DFT results

Task: estimate the r2SCAN+rVV10 result for a surface Zn atom (bonded to 3 O, and to Xe of the adsorbate; 1.9 Å below the adsorbate-free surface's top heavy atom) beside reacted XeF2 (split into Xe (on Zn) and 2 × F (on Ga)) on bare amorphous InGaZnO4 (coverage 0.86 per nm²) (remark: one small patch, and a learned potential made the glass; other products may be lower).
Answer: shortest bond length Zn-O 1.91 Å, longest bond length Zn-O 1.95 Å and bond length Zn-Xe (to the adsorbate) 3.02 Å

Task: estimate the r2SCAN+rVV10 result for a surface Zn atom (bonded to 5 O; 1.2 Å below the adsorbate-free surface's top heavy atom; one of 2 alike) beside reacted EtSH (split into C2H5S (on Zn) and H (on O)) on (0001)-oriented wurtzite-phase ZnO, surface-hydroxylated to 5.6 bridging OH groups/nm² (coverage = 0.92/nm2) (remark: the slab has an unscreened polarization field; other products may be lower).
Answer: shortest bond length Zn-O 1.99 Å and longest bond length Zn-O 2.18 Å